Computed values

Within harmonic transition-state theory on optB88-vdW//rev-vdW-DF2, the reaction SiHF3* → SiF3* + H* on Si-terminated tetragonal WSi2(112) (remark: the same calculation in rev-vdW-DF2 missed its lab check on barriers) is found to have a log10 of the forward rate constant in s⁻¹ at 200 °C of 5.7, a log10 of the forward rate constant in s⁻¹ at 300 °C of 6.7, a log10 of the forward rate constant in s⁻¹ at 400 °C of 7.4, a log10 of the reverse reaction rate per site in s⁻¹ at unit coverages and 300 °C of -1.9 and a common logarithm of the reaction probability per molecule striking the surface from the gas at 300 °C of -6.2.
the gas-phase abstraction RhCl(CO)2 + SiH3 → Rh(CO)2 + SiH3Cl was studied in transition-state theory with Eckart tunneling on r2SCAN-D4//ωB97X-D3(BJ) (remark: not checked against measurements; in ωB97M-V at 300 °C it's limited by collisions, so only an upper bound; overstated, as the saddle lies below the reactants), where its log10 of the high-pressure-limit rate constant (cm³ molecule⁻¹ s⁻¹) at 100 °C equals -9.4, its log10 of the high-pressure-limit rate constant (cm³ molecule⁻¹ s⁻¹) at 200 °C equals -9.3, its log10 of the high-pressure-limit rate constant (cm³ molecule⁻¹ s⁻¹) at 300 °C equals -9.3 and its log10 of the high-pressure-limit rate constant (cm³ molecule⁻¹ s⁻¹) at 400 °C equals -9.2.
Within rev-vdW-DF2, SiF2I adsorbed on Si-terminated C49-TiSi2(021) (axes a < c < b) (remark: a pose with a barely broken bond is lower; some starts fell apart, so it may be short-lived) is found to have a sum of net atomic Bader charges over the adsorbate of -0.27 e, an adsorption-induced work function shift Δφ for a surface area of 1.36 nm² per adsorbate of 0.13 eV and an ω_max of the adsorbate (harmonic) of 876 cm⁻¹.
polar orthorhombic (Pca21) HfO₂ with Er on 6.25% of the cation sites and compensating vacancies on 1.56% of the O sites ((111) film, 0% biaxial strain, one Hf₃₀Er₂O₆₃ SQS) was studied in PBEsol (remark: not checked against measurements), where its unit-cell parameter a equals 5.235 Å, its b-axis lattice parameter equals 5.033 Å and its unit-cell edge c equals 5.076 Å.
Within r2SCAN+rVV10, a slab model of the tetragonal ZrO₂ (110) surface (P42/nmc, free-standing, 6 cation layers) (indices based on a 3.6 × 3.6 × 5.2 Å unit cell, F substituted for 1 O per 26 Å² on each face, 2 F per O removed) (remark: not checked against measurements; it may have no barrier to the lower form; only metastable) is found to have a surface energy γ (mean of both faces, relative to the crystal and free HF and H2O at 0 K) of 0.5 J m-2, an E − E_ref (ref.: bulk monoclinic P21/c with isolated HF and H₂O at 0 K) of 192.5 meV per cation, a formation energy of the F-substituted slab from the clean slab and HF with loss of H₂O, per O replaced by 2 F (negative if favourable) of -2.739 eV, an energy relative to the most stable structure found for this film of 119 meV per cation, a size of the vacuum-level shift from one face to the other of 0.05 eV and an ionization potential change ΔI compared with the bare slab (bulk valence band top to vacuum level, both faces averaged) of 0.42 eV.
MoO2Cl2 adsorbed on a full inhibitor layer of (dimethylamino)trimethylsilane (bound by SiMe3(NMe2) + H* → SiC3H9* + C2H7N; 2.8 per nm²), less one molecule per cell, on amorphous SiO2 with 4.1 OH per nm² (1.45 nm² cell) was studied in HSE06-D3(BJ)//r2SCAN+rVV10 (remark: not checked against measurements; one patch of a glass that a learned potential made; the slab has a lower form), where its non-dissociative adsorption energy (negative if bound) equals -0.57 eV.
Within r2SCAN+rVV10, the reaction HCl(g) → Cl(surface) + 1/2 H2(g) on Cl-covered AlN(10-10) at a coverage of 4.3 Cl atoms/nm², starting from the clean surface (in-plane supercell area: 0.93 nm2) (remark: not checked against measurements; a rebuilt layer, which a real surface needn't reach) is found to have a mean energy of reaction for building up this coverage from zero of -1.16 eV.
gaseous SnH3(SiH3) (name: trihydrido(silyl)tin) was studied in B2GP-PLYP-D3(BJ)//ωB97X-D3(BJ) (remark: not checked against measurements; the ion is at best metastable), where its adiabatic electron affinity (EA_a) equals -0.12 eV and its vertical detachment energy of the anion equals 1.14 eV.
Within ωB97M-V/SMD//B3LYP-D4, the second transition state in the aqueous cleavage of the Si-O bond of SiH3-OH by HF (3 further explicit waters, etchant at 1 mol/L, associative path; at this point: 2 H transfers) is found to have a Si(central)–O(leaving) Wiberg index of 0.45, a charge of the central Si in Knizia's intrinsic atomic orbital scheme of 1.07 e and a charge of the departing O atom in the intrinsic atomic orbital basis of -0.85 e.
An H atom (of a hydroxyl; nearest O at 0.984 and 1.90 Å; its O has Zn at 1.99 Å (which has 4 O), Zn at 2.04 Å (5 O), Zn at 2.14 Å (5 O)) at interstitial H (charge +1; as a hydroxyl; nearest metals Zn at 2.3 Å, Zn at 2.4 Å, Zn at 2.4 Å, Zn at 2.6 Å and Zn at 2.7 Å) in amorphous In-Ga-Zn oxide (In:Ga:Zn = 1:1:4) was studied in HSE06 on r2SCAN geometries (remark: such values missed their lab check, which had only other elements; a learned potential made the glass; includes a lasting rearrangement of the glass), where its ²H C_Q equals 0.238 MHz and its asymmetry η_Q of the quadrupole coupling tensor equals 0.06.
Within HSE06, As on the O site in baddeleyite-type HfO₂ (charge +2, spin 1/2, on the O site with 3 Hf at a mean 2.08 Å, about C1 symmetry, nucleus: O with 1 As at 1.91 Å and 3 Hf at 2.19 to 2.21 Å, 1.91 Å from the atom with the most spin) (remark: this charge is never the stable one) is found to have a site-projected net spin of p character (PAW sphere) of 0.043 electrons.
An interstitial Ti atom in GaN (charge +1, spin 3/2, about C3v symmetry, nucleus: Ga with 4 N at 1.92 to 2.04 Å and 1 Ti at 2.56 Å, 2.56 Å from the atom with the most spin, mean of 3 alike) was studied in DD-PBE0 on HSE06 geometries (remark: the ground state is unsure), where its C_Q(⁶⁹Ga) equals 23.1 MHz and its net unpaired spin inside the atomic Voronoi polyhedron equals 0.060 electrons.